{"formula": "amorphous InGaZnO4 of low density (5.53 g/cm³)", "case": "O atom (bonded to 2 In and 1 Ga; 3.55 Å from the defect) at an O vacancy holding one H (charge +1; as H on metal; the missing O was bonded to 4 In; nearest metals In at 2.2 Å, In at 2.3 Å, In at 2.5 Å, In at 2.5 Å and Ga at 3.5 Å)", "xc": "LAK on r2SCAN geometries", "remark": "such values missed their lab check; a learned potential made the glass", "¹⁷O NMR quadrupolar coupling parameter C_Q [MHz]": 4.95}
{"formula": "indium gallium oxide (amorphous, 3 In per 1 Ga)", "case": "O atom (bonded to 2 In and 1 Ga; 3.97 Å from the defect) at interstitial H (charge -1; as a hydroxyl; nearest metals In at 2.7 Å, In at 2.7 Å, In at 2.7 Å, In at 2.8 Å and In at 2.9 Å)", "xc": "LAK on r2SCAN geometries", "remark": "such values missed their lab check; a learned potential made the glass; it may ionize in a larger cell; metals trap two of the electrons, and in HSE06 such forms are almost never as stable as charge +1", "¹⁷O NMR quadrupolar coupling parameter C_Q [MHz]": 5.45}
{"formula": "amorphous In-Ga-Zn oxide (In:Ga:Zn = 1:4:1)", "case": "O atom (bonded to 1 In and 2 Ga; 2.58 Å from the defect) at an O vacancy (charge 0; the missing O was bonded to 1 In and 2 Ga; nearest metals In at 1.1 Å, Ga at 1.5 Å, Ga at 3.2 Å, Ga at 3.3 Å and Ga at 3.4 Å)", "xc": "r2SCAN", "remark": "such values missed their lab check; a learned potential made the glass; includes a lasting rearrangement of the glass", "¹⁷O NMR quadrupolar coupling parameter C_Q [MHz]": 3.39, "η (EFG)": 0.66}
{"formula": "amorphous InGaZnO_x (In/Ga/Zn molar ratio 1/2/1)", "case": "O atom (bonded to 2 In, 1 Ga and 1 Zn at 1.88 to 2.49 Å), defect-free quenched configuration #2", "xc": "LAK on r2SCAN geometries", "remark": "such values missed their lab check; a learned potential made the glass", "¹⁷O NMR quadrupolar coupling parameter C_Q [MHz]": -3.70}
{"formula": "amorphous In-Zn oxide (In:Zn = 1:3)", "case": "O atom (neighbours Zn at 1.99 Å (which has 4 O), Zn at 1.99 Å (4 O), Zn at 2.08 Å (4 O), In at 2.08 Å (4 O); 2.57 Å from the defect) at interstitial H (charge -1; as H on metal; nearest metals Zn at 1.7 Å, Zn at 1.7 Å, Zn at 2.6 Å, In at 3.0 Å and Zn at 3.1 Å)", "xc": "LAK on r2SCAN geometries", "remark": "such values missed their lab check; a learned potential made the glass; usually not the lowest form at this charge; includes a lasting rearrangement of the glass", "¹⁷O NMR quadrupolar coupling parameter C_Q [MHz]": -1.69, "η (EFG)": 0.22}
{"formula": "amorphous In-Ga-Zn oxide (In:Ga:Zn = 4:2:3)", "case": "O atom (bonded to 1 In, 2 Ga and 1 Zn; 2.79 Å from the defect) at an O vacancy holding one H (charge +1; as H on metal; the missing O was bonded to 1 In, 1 Ga and 2 Zn; nearest metals Zn at 1.8 Å, Zn at 2.1 Å, In at 2.5 Å, Ga at 2.9 Å and Zn at 3.4 Å)", "xc": "LAK on r2SCAN geometries", "remark": "such values missed their lab check; a learned potential made the glass", "¹⁷O NMR quadrupolar coupling parameter C_Q [MHz]": 2.12}
{"formula": "amorphous In-Ga-Zn oxide (In:Ga:Zn = 5:1:6)", "case": "O atom (bonded to 1 In, 1 Ga and 2 Zn; 3.08 Å from the defect) at interstitial H (charge +1; as a hydroxyl; nearest metals Zn at 2.6 Å, Zn at 2.6 Å, In at 2.6 Å, Zn at 2.8 Å and Zn at 2.8 Å)", "xc": "r2SCAN", "remark": "such values missed their lab check; a learned potential made the glass; includes a lasting rearrangement of the glass", "¹⁷O NMR quadrupolar coupling parameter C_Q [MHz]": -2.35, "η (EFG)": 0.76}
{"formula": "amorphous InGaZnO_x (In/Ga/Zn molar ratio 1/1/2)", "case": "O atom (bonded to 2 In and 1 Zn at 1.90 to 2.15 Å), defect-free quenched configuration #3", "xc": "LAK on r2SCAN geometries", "remark": "such values missed their lab check; a learned potential made the glass", "¹⁷O NMR quadrupolar coupling parameter C_Q [MHz]": 4.37}
{"formula": "gallium zinc oxide (amorphous, 1 Ga per 1 Zn)", "case": "O atom (bonded to 1 Ga and 3 Zn; 2.88 Å from the defect) at an O vacancy holding one H (charge -1; as H on metal; the missing O was bonded to 2 Ga and 2 Zn; nearest metals Ga at 1.5 Å, Ga at 1.6 Å, Zn at 1.9 Å, Zn at 2.4 Å and Zn at 2.9 Å)", "xc": "HSE06 on r2SCAN geometries", "remark": "such values missed their lab check; a learned potential made the glass; metals trap two of the electrons, and in HSE06 such forms are almost never as stable as charge +1", "¹⁷O NMR quadrupolar coupling parameter C_Q [MHz]": 3.94}
{"formula": "indium zinc oxide (amorphous, 1 In per 2 Zn)", "case": "O atom (bonded to 3 In and 1 Zn; 2.94 Å from the defect) at an O vacancy holding two H (charge +2; as one H on metal and a hydroxyl; the missing O was bonded to 2 In and 2 Zn; nearest metals Zn at 1.9 Å, In at 2.0 Å, In at 2.3 Å, Zn at 3.0 Å and Zn at 3.5 Å)", "xc": "LAK on r2SCAN geometries", "remark": "such values missed their lab check; a learned potential made the glass", "¹⁷O NMR quadrupolar coupling parameter C_Q [MHz]": 2.12}
{"formula": "indium gallium oxide (amorphous, 1 In per 1 Ga)", "case": "O atom (bonded to 1 In and 2 Ga; 2.94 Å from the defect) at an O vacancy holding two H (charge 0; as two H on metals; the missing O was bonded to 1 In and 2 Ga; nearest metals Ga at 1.8 Å, In at 2.1 Å, Ga at 2.9 Å, Ga at 3.0 Å and Ga at 3.3 Å)", "xc": "r2SCAN", "remark": "such values missed their lab check; a learned potential made the glass; includes a lasting rearrangement of the glass", "¹⁷O NMR quadrupolar coupling parameter C_Q [MHz]": -3.93, "η (EFG)": 0.61}
{"formula": "amorphous InGaZnO_x (In/Ga/Zn molar ratio 1/1/4)", "case": "O atom (bonded to 4 Zn; 2.98 Å from the defect) at an O vacancy holding one H (charge -1; as H on metal; the missing O was bonded to 1 In, 1 Ga and 2 Zn; nearest metals Zn at 1.6 Å, In at 1.6 Å, Zn at 2.1 Å, Zn at 2.4 Å and Ga at 2.9 Å)", "xc": "LAK on r2SCAN geometries", "remark": "such values missed their lab check; a learned potential made the glass; it may ionize in a larger cell; metals trap two of the electrons, and in HSE06 such forms are almost never as stable as charge +1", "¹⁷O NMR quadrupolar coupling parameter C_Q [MHz]": -2.38}
{"formula": "amorphous In-Ga-Zn oxide (In:Ga:Zn = 3:1:1)", "case": "O atom (bonded to 3 In; 1.73 Å from the defect) at interstitial H (charge -1; as a hydroxyl; nearest metals In at 2.4 Å, In at 2.5 Å, In at 2.9 Å, Ga at 2.9 Å and Ga at 3.3 Å)", "xc": "LAK on r2SCAN geometries", "remark": "such values missed their lab check; a learned potential made the glass; metals trap two of the electrons, and in HSE06 such forms are almost never as stable as charge +1; the sign means little, as η is near 1", "¹⁷O NMR quadrupolar coupling parameter C_Q [MHz]": 1.28}
{"formula": "amorphous In-Ga-Zn oxide (In:Ga:Zn = 1:3:2)", "case": "O atom (bonded to 2 Ga and 1 Zn; 2.61 Å from the defect) at an O vacancy (charge 0; the missing O was bonded to 2 In and 1 Ga; nearest metals Ga at 1.6 Å, In at 1.7 Å, In at 2.2 Å, Zn at 2.7 Å and Ga at 2.7 Å)", "xc": "r2SCAN", "remark": "such values missed their lab check; a learned potential made the glass", "¹⁷O NMR quadrupolar coupling parameter C_Q [MHz]": 4.39, "η (EFG)": 0.45}
{"formula": "gallium zinc oxide (amorphous, 2 Ga per 1 Zn)", "case": "O atom (bonded to 1 Ga and 2 Zn; 3.08 Å from the defect) at an O vacancy (charge +2; the missing O was bonded to 2 Ga and 1 Zn; nearest metals Zn at 2.6 Å, Ga at 2.9 Å, Ga at 3.0 Å, Ga at 3.1 Å and Ga at 3.2 Å)", "xc": "r2SCAN", "remark": "such values missed their lab check; a learned potential made the glass; the sign means little, as η is near 1", "¹⁷O NMR quadrupolar coupling parameter C_Q [MHz]": 4.79, "η (EFG)": 0.97}
{"formula": "gallium zinc oxide (amorphous, 5 Ga per 1 Zn)", "case": "O atom (bonded to 3 Ga at 1.83 to 1.90 Å), defect-free quenched configuration #1", "xc": "LAK on r2SCAN geometries", "remark": "such values missed their lab check; a learned potential made the glass", "¹⁷O NMR quadrupolar coupling parameter C_Q [MHz]": 6.32}
{"formula": "amorphous InGaZnO_x (In/Ga/Zn molar ratio 1/3/6)", "case": "O atom (bonded to 1 In, 2 Ga and 1 Zn; 2.83 Å from the defect) at interstitial H (charge -1; as H on metal; nearest metals Ga at 1.6 Å, Zn at 2.0 Å, Zn at 2.1 Å, Zn at 3.2 Å and Zn at 3.3 Å)", "xc": "LAK on r2SCAN geometries", "remark": "such values missed their lab check; a learned potential made the glass; usually not the lowest form at this charge", "¹⁷O NMR quadrupolar coupling parameter C_Q [MHz]": 3.01}
{"formula": "amorphous InGaZnO_x (In/Ga/Zn molar ratio 10/1/1)", "case": "O atom (bonded to 3 In; 3.96 Å from the defect) at interstitial H (charge -1; as a hydroxyl; nearest metals In at 2.6 Å, Ga at 2.7 Å, In at 2.7 Å, In at 2.7 Å and In at 2.8 Å)", "xc": "r2SCAN", "remark": "such values missed their lab check; a learned potential made the glass; it may ionize in a larger cell; metals trap two of the electrons, and in HSE06 such forms are almost never as stable as charge +1", "¹⁷O NMR quadrupolar coupling parameter C_Q [MHz]": 4.52, "η (EFG)": 0.87}
{"formula": "indium gallium oxide (amorphous, 1 In per 5 Ga)", "case": "O atom (bonded to 1 In and 2 Ga; 2.95 Å from the defect) at an O vacancy (charge +2; the missing O was bonded to 3 Ga; nearest metals Ga at 2.0 Å, Ga at 2.2 Å, Ga at 2.3 Å, Ga at 3.2 Å and Ga at 3.9 Å)", "xc": "HSE06 on r2SCAN geometries", "remark": "such values missed their lab check; a learned potential made the glass", "¹⁷O NMR quadrupolar coupling parameter C_Q [MHz]": 5.38}
{"formula": "amorphous In-Zn oxide (In:Zn = 1:1)", "case": "O atom (bonded to 2 In and 2 Zn; 2.93 Å from the defect) at an O vacancy (charge +2; the missing O was bonded to 3 In; nearest metals In at 1.9 Å, In at 2.1 Å, In at 2.6 Å, Zn at 2.9 Å and Zn at 3.3 Å)", "xc": "HSE06 on r2SCAN geometries", "remark": "such values missed their lab check; a learned potential made the glass; the sign means little, as η is near 1", "¹⁷O NMR quadrupolar coupling parameter C_Q [MHz]": -1.76}
{"formula": "amorphous Ga2O3", "case": "O atom (neighbours Ga at 1.79 Å (which has 4 O), Ga at 1.91 Å (5 O), Ga at 2.19 Å (4 O); 2.47 Å from the defect) at an O vacancy holding one H (charge -1; as H on metal; the missing O was bonded to 3 Ga; nearest metals Ga at 1.7 Å, Ga at 1.9 Å, Ga at 2.2 Å, Ga at 2.7 Å and Ga at 3.2 Å)", "xc": "LAK on r2SCAN geometries", "remark": "such values missed their lab check; a learned potential made the glass; metals trap two of the electrons, and in HSE06 such forms are almost never as stable as charge +1", "¹⁷O NMR quadrupolar coupling parameter C_Q [MHz]": 5.21, "η (EFG)": 0.67}
{"formula": "amorphous InGaZnO_x (In/Ga/Zn molar ratio 3/1/2)", "case": "O atom (bonded to 2 In and 2 Ga at 1.86 to 2.34 Å), defect-free quenched configuration #5", "xc": "HSE06 on r2SCAN geometries", "remark": "such values missed their lab check; a learned potential made the glass", "¹⁷O NMR quadrupolar coupling parameter C_Q [MHz]": 3.48}
{"formula": "amorphous In-Ga-Zn oxide (In:Ga:Zn = 2:1:2)", "case": "O atom (bonded to 2 Ga and 2 Zn; 2.83 Å from the defect) at an O vacancy holding two H (charge +2; as one H on metal and a hydroxyl; the missing O was bonded to 3 In and 1 Ga; nearest metals Ga at 1.8 Å, In at 2.3 Å, In at 2.5 Å, In at 2.5 Å and Ga at 3.6 Å)", "xc": "r2SCAN", "remark": "such values missed their lab check; a learned potential made the glass; the sign means little, as η is near 1", "¹⁷O NMR quadrupolar coupling parameter C_Q [MHz]": 2.59, "η (EFG)": 0.92}
{"formula": "amorphous InGaZnO_x (In/Ga/Zn molar ratio 4/1/1)", "case": "O atom (bonded to 3 In and 1 Ga at 1.98 to 2.32 Å), defect-free quenched configuration #4", "xc": "LAK on r2SCAN geometries", "remark": "such values missed their lab check; a learned potential made the glass", "¹⁷O NMR quadrupolar coupling parameter C_Q [MHz]": 2.06}